Calculated properties

1. amorphous HfO2 with 6.7 OH/nm², bis(cyclopentadienyl)dimethylhafnium adsorbed on a full inhibitor layer of bis(dimethylamino)dimethylsilane (bound by SiMe2(NMe2)2 + H* → SiC4H12N* + C2H7N; 1.7 per nm²), less one molecule per cell,, 1.19 nm² supercell: r2SCAN+rVV10 (remark: one patch of a glass that a learned potential made) shortest distance from the molecule's C to the surface's H 2.25 Å, height of the precursor's Hf above the undisturbed layer's top heavy atom -1.1 Å, net Bader charge of the adsorbed molecule 0.00 e
2. a-Si3N4 with 4.3 NH2/nm² and 4.3 NH/nm², (cyclopentadienyl)tris(dimethylamido)hafnium adsorbed on a full inhibitor layer of trichloro(propyl)silane (bound by Si(nPr)Cl3 + H* → SiC3H7Cl2* + HCl; 2.6 per nm²), less one molecule per cell,, 1.16 nm² supercell: r2SCAN+rVV10 (remark: one patch of a glass that a learned potential made; the slab has a lower form) shortest distance from the molecule's C to the surface's H 2.49 Å, height of the precursor's Hf above the undisturbed layer's top heavy atom 2.2 Å, net Bader charge of the adsorbed molecule 0.00 e
3. SiOCH model surface of methylated a-SiO2 (2.8 Si-CH3/nm², 1.4 OH/nm²), C6H6 adsorbed, 1.45 nm² supercell: r2SCAN+rVV10 (remark: one patch of a glass that a learned potential made; the slab may have a lower form) shortest distance from the molecule's C to the surface's H 2.63 Å, net Bader charge of the adsorbed molecule 0.03 e
4. amorphous Ta2O5 with 4.7 OH/nm², bis(ethylcyclopentadienyl)ruthenium adsorbed on a full inhibitor layer of trimethoxy(propyl)silane (bound by Si(nPr)(OMe)3 + H* → SiC5H13O2* + CH4O; 1.6 per nm²), less one molecule per cell,, 1.27 nm² supercell: r2SCAN+rVV10 (remark: one patch of a glass that a learned potential made; the slab has a lower form) shortest distance from the molecule's C to the surface's H 2.12 Å, height of the precursor's Ru above the undisturbed layer's top heavy atom 1.8 Å, net Bader charge of the adsorbed molecule 0.07 e
5. 2×1-reconstructed Si(100) with both atoms of each dimer terminated by one H apiece, Mo(CO)6 adsorbed, 1.18 nm² supercell: r2SCAN+rVV10 shortest distance from the molecule's C to the surface's H 2.84 Å